Calculations on La2YCu2 (P4/mbm) with DFT (r2SCAN) yield a nearest-neighbour spacing d(Cu–Cu) of 2.80 Å, a closest La–Cu contact distance of 3.07 Å and a closest Y–Cu contact distance of 3.26 Å.

With DFT (r2SCAN), we obtain for Ba1 Ge1 Pt1 Sn2 (#107) (remark: metallic, and in good metals electrons carry most of the heat) a B/G ratio of 1.85, a speed of sound (longitudinal) of 3.81 km/s, a speed of sound (transverse waves) of 2.14 km/s, an average speed of sound of 2.38 km/s, a TD of 242 K and a minimum lattice thermal conductivity of 0.52 W/mK.